* AgIn [P-6m2], Cu at the Ag position, substitution level 1/18: PET-OMat-S (machine-learned potential) ΔE$_{sub}$ 0.31 eV
* HfZr2N3 [Pmmn], Na substituting for Hf, 1 in 4: PET-OMat-S (machine-learned potential) ΔE$_{sub}$ 2.02 eV
* MoN [P6$_3$/mmc], W at the Mo position (site 1 of 2), doped at 1 in 16, biaxially strained by -0.8% in the (0001) plane: DFT-LDA (remark: doubtful: it includes the strain energy of another functional's geometry) ΔE$_{sub}$ 0.24 eV
* Hg$_2$ZnTe$_3$ [P1], Sb at the Te position (site 3 of 6), substitution level 1/12: RPBE ΔE$_{sub}$ 1.21 eV
* Sr2HfRuO6 [C2/m, no. 12], Sr-site La, 1 in 8: r2SCAN meta-GGA (remark: doubtful: it includes the strain energy of another functional's geometry) ΔE$_{sub}$ -1.49 eV
* SnSSe [P3m1], Bi substituting for Se, under -1.2% of biaxial strain in the (0001) plane, 1 in 9: DFT-LDA (remark: doubtful: it includes the strain energy of another functional's geometry) ΔE$_{sub}$ 1.53 eV
* Hg$_2$STe [P3m1], Ga at the Hg position (next to 1 S and 3 Te), substitution level 1/18: PBE+D3(BJ) ΔE$_{sub}$ -0.75 eV
* Na3As-type Rb$_3$Sb, Sn at the Sb position, substitution level 1/6: DFT (PBEsol) ΔE$_{sub}$ 1.47 eV
* InGa$_3$Se$_4$ [P3m1], Zn at the In position, substitution level 1/4: PBE+D3(BJ) ΔE$_{sub}$ 0.58 eV
* YNbSe$_4$ [P2/m], Ti at the Nb position, substitution level 1/4: PET-MAD-S 1.6 (machine-learned potential) (remark: doubtful: it includes the strain energy of another functional's geometry) ΔE$_{sub}$ -0.73 eV
* 2H-MoSe$_2$ [P6$_3$/mmc], Cr at the Mo position, substitution level 1/8: DFT-LDA (remark: doubtful: it includes the strain energy of another functional's geometry) ΔE$_{sub}$ 0.82 eV
* WC-type NbN [P-6m2], C at the N position, doped at 1 in 27, biaxially strained by -0.5% in the (0001) plane: DFT (PBE) ΔE$_{sub}$ 1.52 eV
* defect chalcopyrite HgGa$_2$Te$_4$, Cd at the Ga position (site 1 of 2), substitution level 1/10: DFT (PBEsol) ΔE$_{sub}$ 0.66 eV
* BaMg$_2$Bi$_2$ [P-3m1], Sb at the Bi position, substitution level 1/12: PET-OMAD-S (machine-learned potential) ΔE$_{sub}$ -0.34 eV
* 1T-TiSe$_2$, Ta at the Ti position, doped at 1 in 9, biaxially strained by -3.6% in the (0001) plane: optB88-vdW (remark: doubtful: it includes the strain energy of another functional's geometry) ΔE$_{sub}$ 0.89 eV
* HfZrTiN3 [P3m1], C substituting for N (next to 3 Hf and 3 Ti), 1 in 12: DFT (PBEsol) ΔE$_{sub}$ 1.69 eV
* MgZnO2 [Cm], Mn substituting for Zn (site 2 of 3), 1 in 6: DFT (PBEsol) ΔE$_{sub}$ 0.57 eV
* TaNbAl6 [C2/m], In substituting for Al (next to 8 Al, 2 Nb and 2 Ta), 1 in 36: r2SCAN meta-GGA (remark: doubtful: it includes the strain energy of another functional's geometry) ΔE$_{sub}$ 1.19 eV
* MgCdSSe [P3m1], Sb substituting for Mg, 1 in 9: DFT (PBEsol) (remark: doubtful) ΔE$_{sub}$ 4.03 eV
* SrHfSb4 [Aem2], W substituting for Hf, 1 in 4: DFT (PBE) (remark: doubtful) ΔE$_{sub}$ 2.94 eV
* BAlN$_2$ [P-4m2], Ge at the Al position, (001) biaxial strain ε$_∥$ = -1% (ordered-cell indexing), 1 of 8 sublattice sites: WC (remark: doubtful: it includes the strain energy of another functional's geometry) ΔE$_{sub}$ 4.36 eV
* InAlN$_2$ [I-42d], Pb at the In position, (001) biaxial strain ε$_∥$ = +1.2% (ordered-cell indexing), 1 of 8 sublattice sites: DFT (PBEsol) ΔE$_{sub}$ 2.10 eV
* Hf$_3$Si$_3$N$_8$ [R3], Ge at the N position (next to 2 Si), substitution level 1/16: DFT (PBE) ΔE$_{sub}$ 4.25 eV
* TiTaSi$_4$ [F222], Nb at the Ti position, substitution level 1/6: r2SCAN meta-GGA ΔE$_{sub}$ 0.19 eV